Calculated properties

Calculations on the (100) surface of Sb2Te3 (Immm) (8.6 Å film) with GGA-PBEsol yield a γ_surf of 0.3 J m⁻².

With LDA, we obtain for the (1 0 0) surface plane of tetragonal Sc2S2Se (No. 119) (film 9.4 angstroms in thickness) a γ_surf of 0.9 J m⁻².